DFT results

- Pt₄NiHg [#123]: GAM (remark: doubtful) net magnetic moment 0.29 μB per atom
- Ta4SbAs7 [P1]: GGA-PBEsol formation energy -0.47 eV per atom